Simulation summary

r2SCAN+rVV10 predicts that triclinic TlAg2TcBr8 (space group P-1, no. 2) has an occupied Tc 4d band center relative to the Fermi level of -3.57 eV, a n(Br 4p) per atom summed over filled states of 5.3 and an occupied Br 4p band center relative to the Fermi level of -2.98 eV.

DFT-r2SCAN predicts that orthorhombic Hf3Mn (space group Immm, no. 71) has an average Bader charge of Hf of 0.56 e and an average Bader charge of Mn of -1.68 e.